Simulation summary

* amorphous SiO2 with 4.1 OH per nm², band of the O-H stretch of hydrogen-bonded OH bonded to Si (one mode per cell) at the reacting site before the step O-H* + O-Ru(EtCp)* → (O)2Ru* + EtCpH (earlier: Ru(EtCp)(dmpd) binds at O-H and loses dmpd as Hdmpd; dmpd = 2,4-dimethylpentadienyl), 1.5 nm² cell: r2SCAN+rVV10 (remark: one small patch, and a learned potential made the glass) mean length of the stretching bonds 1.014 Å, Cartesian force constant between the bond's two atoms (along the bond) 27.9 eV/Å², hydrogen-bond length from H to O 1.50 Å